DFT results

formula & space group & method & mass density [g/cm3] & E_compound − E_competing phases [meV atom⁻¹] & cohesive energy of the solid [eV per atom] & density of states at the Fermi energy [per eV per atom] \\
\hline
RbBiInCl6 & No. 216 & DFT (r2SCAN) & 3.34 & 123 & 2.83 & 0.23 \\